DFT results

Formula	Symmetry	Theory	Density [g/cm³]	Energy above competing phases [meV/atom]
monoclinic Cu2NiO4Zn	No. 13	r2SCAN+U	6.67	64